{"compound": "amorphous InGaZnO4 (a-InGaZnO4)", "system": "In atom (with a share of the trapped electrons; neighbours O at 2.20, 2.26, 2.30 and 2.33 Å; nearest metal Zn at 2.67 Å; 1.78 Å from the defect) at an O vacancy holding one H (charge -1; as H on metal; the missing O was bonded to 1 In, 1 Ga and 1 Zn; nearest metals In at 1.8 Å, Zn at 1.9 Å, Ga at 2.1 Å, In at 2.7 Å and In at 3.5 Å)", "method": "DFT (r2SCAN)", "remark": "a learned potential made the glass; it may ionize in a larger cell; metals trap two of the electrons, and in HSE06 such forms are almost never as stable as charge +1", "additional s electron count in the atom's sphere compared with its defect-free value": 0.18}